| crystal | space group | system | functional | result |
|---|---|---|---|---|
| Na2ZnGeO4 | Pna2_1, No. 33 | element: Na | DFT (r2SCAN) | binding energy E_b of the least strongly bound sodium atom 4.63 eV; extraction voltage of the most weakly bound Na atom 4.63 V; volume occupied by the most loosely bound sodium atom 10.7 Å^3; net magnetic moment of the cell with one Na atom removed relative to the pristine cell 1 μB |
| sodium zinc orthosilicate | Pc, No. 7 | element: Na | DFT (r2SCAN) | binding energy E_b of the least strongly bound sodium atom 4.58 eV; extraction voltage of the most weakly bound Na atom 4.58 V; volume occupied by the most loosely bound sodium atom -1.0 Å^3; net magnetic moment of the cell with one Na atom removed relative to the pristine cell 1 μB; initial Na extraction voltage 4.58 V |